With rev-vdW-DF2//r2SCAN+rVV10, we obtain for the reaction OH* + aniline → NHPh* + H2O on GaN(0001) with 3/4 ML OH and 1/4 ML H2O on the top-layer Ga atoms (1.05 nm² cell) (remark: not checked against measurements; other bonds change too; the polar slab has an unscreened field; the slab has a lower form) a reaction energy (from the separated reactants to the adsorbed products) of -0.18 eV, a reaction energy (from the separated reactants to the separated products) of 0.52 eV and a desorption energy of the gaseous product of 0.71 eV.
Calculations on La-substituted wurtzite AlN (16.7% of all cation sites) with neighboring c-plane cation layers filled one by one (stress-free, Al40La8N48 cell) with hybrid DFT (HSE06) (remark: the same calculation in r2SCAN+rVV10 missed its lab check) yield an optical permittivity perpendicular to c of 5.21 and an optical permittivity along c of 4.93.
Calculations on H trapped at a vacancy of Cu in CuAl2 (I4/mcm) (H next to 2 Al) with RPBE on rescaled r2SCAN geometries (remark: not checked against measurements; a site further from the vacancy may bind it more) yield a binding energy of interstitial H to the vacancy (positive if they attract, without zero-point energy) of -0.05 eV and a binding energy of interstitial H to the vacancy (positive if they attract, with zero-point energy from r2SCAN) of -0.05 eV.
With RPBE, we obtain for a B interstitial in α-titanium (in the lowest form on its migration path) (remark: the same calculation in PBEsol missed its lab check) a relaxation volume of 10.1 Å³.
Calculations on the homogeneous gas-phase protolytic reaction between MoOF4 and N2H4 producing MoO(NH2NH)F3 and HF with transition-state theory with Eckart tunneling on CCSD(T)//ωB97X-D3(BJ) (remark: the same calculation in ωB97M-V missed its lab check on rates; its basis overbinds saddles with such heavy atoms, so the barrier is probably too low) yield a log10 of the rate constant in cm³ molecule⁻¹ s⁻¹ (100 °C, high-pressure limit) of -13.5, a log10 of the rate constant in cm³ molecule⁻¹ s⁻¹ (200 °C, high-pressure limit) of -13.7, a log10 of the rate constant in cm³ molecule⁻¹ s⁻¹ (300 °C, high-pressure limit) of -13.9 and a log10 of the rate constant in cm³ molecule⁻¹ s⁻¹ (400 °C, high-pressure limit) of -13.9.
Calculations on the reaction CH* → C* + H* on Ni/Si-terminated NiSi(111) with optB88-vdW//rev-vdW-DF2 (remark: the same calculation in rev-vdW-DF2 missed its lab check) yield an activation barrier from the adsorbed reactant of 1.78 eV.
With r2SCAN+rVV10, we obtain for (cyclopentadienyl)tris(dimethylamido)hafnium adsorbed on a full inhibitor layer of butylamine (bound by BuNH2 → C4H10N* + ½ H2; 6.1 per nm²) on bare W(110) surface (1.48 nm² cell) a shortest distance from the molecule's H to an inhibitor's H of 2.25 Å, a height of the precursor's Hf above the undisturbed layer's top heavy atom of 4.0 Å and a net Bader charge of the adsorbed molecule of 0.01 e.
With r2SCAN with HSE06 band edges, we obtain for interstitial Cu in zinc-blende ZnSe (F-43m) (with the pure elements as reservoirs) (remark: a lower state may be missing; not checked against measurements) a formation energy with Fermi level in mid gap of 1.33 eV and a most stable charge with Fermi level in mid gap of 1 e.
Calculations on an O atom (bonded to 1 In and 2 Ga; 3.87 Å from the defect) at an O vacancy holding one H (charge +1; as H on metal; the missing O was bonded to 1 In and 2 Ga; nearest metals Ga at 1.8 Å, Ga at 2.0 Å, In at 2.5 Å, In at 3.2 Å and Zn at 3.2 Å) in melt-quenched amorphous InGaZnO4 (quench rate 270 K/ps) with DFT (r2SCAN) (remark: such values missed their lab check; a learned potential made the glass; includes a lasting rearrangement of the glass) yield a quadrupole coupling C_Q of ¹⁷O of 6.40 MHz and a field-gradient asymmetry η of 0.25.
With a collision-limit estimate on ωB97M(2)//PBE0-D3(BJ), we obtain for the gas-phase reaction Si(NMe2)3(OPh) → Si(NMe2)3 + OPh (remark: not checked against measurements) a log10 of an upper bound on the high-pressure rate constant in s⁻¹ (200 °C) of -28.6, a log10 of an upper bound on the high-pressure rate constant in s⁻¹ (300 °C) of -20.0 and a log10 of an upper bound on the high-pressure rate constant in s⁻¹ (400 °C) of -13.9.
With optB88-vdW//rev-vdW-DF2, we obtain for NH3 on Mo(321) (remark: the same calculation in rev-vdW-DF2 missed its lab check on binding energies) a harmonic free energy of adsorption at 10 Pa (200 °C) of -0.09 eV, a harmonic free energy of adsorption at 10 Pa (300 °C) of 0.13 eV and a harmonic free energy of adsorption at 10 Pa (400 °C) of 0.34 eV.
With r2SCAN-D4/SMD//B3LYP-D4, we obtain for Si-C cleavage by HF(aq) in Si(OH)3-CH2SiH3 (cluster model for SiC or SiCO) (3 further explicit waters, etchant at 1 mol/L, dissociative path) (remark: this method missed its lab check) a Gibbs energy of the reactant complex relative to the separated reactants (25 °C) of 9.6 kJ/mol, a Gibbs energy of the first transition state relative to the separated reactants (H transfer, 25 °C) of 136.4 kJ/mol, a Gibbs energy of the first intermediate relative to the separated reactants (with the bond whole, 25 °C) of 137.4 kJ/mol, a Gibbs energy of the second intermediate relative to the separated reactants (with the bond broken and nothing in its place, 25 °C) of 99.2 kJ/mol and a Gibbs energy of the product complex relative to the separated reactants (25 °C) of -86.5 kJ/mol.